With r2SCAN meta-GGA, we obtain for O vacancy in amorphous In–Ti–O with a cation ratio In:Ti of 5:1 (site-averaged) (remark: a learned potential made the glass; not checked against measurements; the RPA puts such levels lower in energy; single trapped electrons weren't searched, and may be lower in hybrids; leaves out sites that trap nothing, so probably too deep for the whole film; some of its traps are shallow in r2SCAN, and may ionise in a larger cell) a trap depth E$_{c}$ − E$_{t}$ (0/+2) of -0.57 eV, a position of the +2/0 charge-state transition below the conduction band bottom, once each charge state has taken any downhill hop of -0.67 eV and a depth of the +2/0 charge-transition level below the conduction-band minimum, same site for both charge states of -0.12 eV.